Task: estimate the CCSD(T)//ωB97X-D3(BJ) result for the gas-phase dissociative electron attachment e⁻ + Et2S2 → CH3CH2S⁻ + CH3CH2S (parent molecule: diethyl disulfide) (remark: not checked against measurements).
Answer: thermodynamic energy threshold E_thr at 0 K 0.86 eV

Q: What does B2GP-PLYP-D3(BJ)//ωB97X-D3(BJ) give for electron attachment to an isolated TaCl₄(OH) molecule with dissociation into neutral TaCl₄ and the OH⁻ anion (remark: not checked against measurements)?
A: The thermodynamic energy threshold E_thr at 0 K is 2.70 eV.

Task: estimate the r²SCAN-D4//ωB97X-D3(BJ) result for the electron-induced loss of a singly charged chlorine cation from gas-phase SFCl leaving neutral SF and 2 free electrons (remark: not checked against measurements).
Answer: thermodynamic energy threshold E_thr at 0 K 15.88 eV

Task: estimate the B2GP-PLYP-D3(BJ)//ωB97X-D3(BJ) result for the gas-phase dissociative ionization e⁻ + Ga(allyl)Me → GaMe⁺ + allyl + 2 e⁻ (remark: not checked against measurements).
Answer: thermodynamic energy threshold E_thr at 0 K 8.60 eV